Computed values

Compound; Symmetry; Functional; Equilibrium volume V0 from ML force field relaxation only (no DFT relaxation) [Å³/atom]; MLIP formation energy (MLIP-relaxed structure, no DFT relaxation) [eV atom⁻¹]; MLP-predicted formation energy with respect to competing phases for a structure relaxed by the MLP only, without DFT [meV per atom]
Rh2InTe; Pmn21; a learned potential, on a structure that the potential relaxed and DFT didn't; 18.27; -0.394; 78